DFT results

1. TiWS₄ [P-6m2, no. 187]: rev-vdW-DF2 lowest zone-centre optic mode frequency (negative when imaginary) 29.21 cm^-1
2. ScHf₃As₂ [P-4m2, no. 115]: PET-OMat-S (machine-learned potential) lowest zone-centre optic mode frequency (negative when imaginary) 72.83 cm^-1
3. LiSc₂CSn [P4/mmm, no. 123]: PET-OMAD-S (machine-learned potential) lowest zone-centre optic mode frequency (negative when imaginary) 135.4 cm^-1
4. Au3Al5 [Pmmm]: PBEsol lowest zone-centre optic mode frequency (negative when imaginary) -36.19 cm^-1
5. PtCoBa₂N [P4/mmm, no. 123]: PBEsol (remark: not the ground state; doubtful) lowest zone-centre optic mode frequency (negative when imaginary) 43.25 cm^-1
6. AlSc₄SiNO₈ [P2₁/c, no. 14]: MACE-MPA-0 (machine-learned potential) lowest zone-centre optic mode frequency (negative when imaginary) 77.97 cm^-1
7. Sn₂K₂O₅ [C2/m, no. 12]: MACE-MPA-0 (machine-learned potential) lowest zone-centre optic mode frequency (negative when imaginary) -99.86 cm^-1
8. C20H10N4S2 [P-1]: PET-OMat-S+D3(BJ) (machine-learned potential) lowest zone-centre optic mode frequency (negative when imaginary) 27.63 cm^-1